## Al/Ir(100), single adatom at a close-packed step
transition-state theory on r2SCAN+rVV10 results
remark: this method missed its lab check on barriers; the prefactor is assumed, and may be tenfold off
rate per path of descending the step by exchange (25 °C): 8e-16 s⁻¹
rate per path of descending the step by exchange (100 °C): 3.4e-10 s⁻¹
rate per path of descending the step by exchange (250 °C): 0.00088 s⁻¹
rate per path of descending the step by exchange (400 °C): 3.2 s⁻¹